crystal; symmetry; system; functional; remark; result; experimental value
CsCrI3; P63/mmc; -; PBE; -; largest local spin magnetic moment μ_spin 4.093 Bohr magnetons; CsCrI3 (β, Pbcn): ordered moment = 3.16 μB (for Cr, 1.2 K, neutron diffraction)
tetragonal LaSiGeNbO8; #119; -; PBE; -; hole eff. mass (directional harmonic avg.) 1.198 m0; -
monoclinic ScInO3; #12; -; MACE-MPA-0 (machine-learned potential); -; formation enthalpy -2.6 eV/atom; -
Ag3Na5O4; I4/mmm; -; PBE; -; average volume per atom 16 A^3/atom; -
tetragonal YSc2InN4; #119; -; rVV10; -; theoretical minimum direct energy gap 0.769 eV; -
NiAgSi4; P4/mmm; -3% biaxial strain in the (001) plane; PBEsol; -; "unit-cell edge length a 3.650 Å; unit-cell parameter c 6.837 Å; density 5.085 g/cm^3; nearest-neighbor distance averaged over all atoms 2.394 Å; shortest Ag–X distance (X in the first shell) 2.676 Å; largest Ag–ligand distance in the first coordination shell 2.676 Å"; -
hexagonal LiZnC12; #191; biaxially strained by -0.8% in the (11-20) plane; PBE; -; relative change in the (11-20) interplanar spacing 0.137 %; -
rhombohedral InFeO3; #167; -; RPBE; -; "DOS within ~0.2 eV of EF 0.598 states/eV per atom; electron spin polarization in an energy window around EF -51.60 %; largest local spin magnetic moment μ_spin 2.286 Bohr magnetons"; -
B2 CoFe; Pm-3m; -; PBE; -; "largest local spin magnetic moment μ_spin 2.769 Bohr magnetons; relative energy E_rel vs. the CuPt-type polymorph -120.3 meV per atom"; ordered moment = 2.9 μB (for Fe)
MgZn5O6; Cm; -; r2SCAN; -; electron effective mass m* 0.23 m0; -
tetragonal HgVSbO4; #95; -; r2SCAN; -; magnetic moment 0.0 μ_B/atom; -
hexagonal TaNb6N7; #187; under biaxial strain of +2.4% in the (0001) plane, other dimensions fixed; PBE; -; "elastic strain energy 28.27 meV per atom; direction-averaged in-plane stress σip (positive for tension) 16.69 GPa"; -
orthorhombic HgZn2S2Se; #44; -; Stillinger-Weber (force field); -; compression modulus 73 GPa; -
V3CrO8; C2/m; +1.5% biaxial strain in the (100) plane; PBE; -; "DOS within ~0.4 eV of EF 0.468 states/eV per atom; electron spin polarization in an energy window around EF 86.75 %; largest local spin magnetic moment μ_spin 2.529 Bohr magnetons; elastic strain energy 3.941 meV per atom; direction-averaged in-plane stress σip (positive for tension) 4.370 GPa"; -
monoclinic InGaO3; #8; biaxially strained by +3.6% in the (001) plane; PBEsol; doubtful; hole eff. mass (directional harmonic avg.) 0.601 m0; -
Tl2CdSnTe4; I-42m; -; PBE; doubtful; "average high-frequency dielectric constant 13.23; orientationally averaged refractive index in the long-wavelength limit 3.638"; -
cotunnite-type SrCl2; Pnma; -; PBEsol; -; "density 3.524 g/cm^3; nearest-neighbor distance averaged over all atoms 2.937 Å; unit-cell edge length a 7.460 Å; b 4.487 Å; unit-cell parameter c 8.927 Å; average nearest-neighbor distance at the 7-coordinate Sr site 2.970 Å"; SrCl2 (cubic, Fm-3m): density = 3.052 g/cm³ (298 K)
rhombohedral NaTiO2; #166; -; LDA; -; "DOS within ~0.2 eV of EF 0.619 states/eV per atom; average Fermi velocity 2.298 10⁵ m/s; largest local spin magnetic moment μ_spin 0.000 Bohr magnetons"; -
orthorhombic VWMoSi6; #42; -; rev-vdW-DF2; -; formation enthalpy -0.4 eV/atom; -
rhombohedral AlGaO3; #155; -; PBEsol; doubtful; hole eff. mass (directional harmonic avg.) 1.481 m0; -
rhombohedral ZnSnAsSb; #160; [1-100] axis strained uniaxially by +1%; PBEsol; -; "unit-cell edge length a 4.286 Å; unit-cell parameter c 21.15 Å; density 5.676 g/cm^3; nearest-neighbor distance averaged over all atoms 2.584 Å; shortest As–X distance (X in the first shell) 2.486 Å; largest As–ligand distance in the first coordination shell 2.593 Å"; -
orthorhombic GaSn; #44; biaxially strained by +2% in the (001) plane; PBE; -; average volume per atom 24 A^3/atom; -
monoclinic ordered Ta0.25Nb0.75P; #5; -; MACE-MPA-0 (machine-learned potential); -; "G_VRH 115.9 GPa; Young's modulus (Voigt–Reuss–Hill average) 293.2 GPa"; -
rhombohedral ordered MnS0.5Te0.5; #166; -; PBE; not the ground state; magnetic moment 2.1 μ_B/atom; -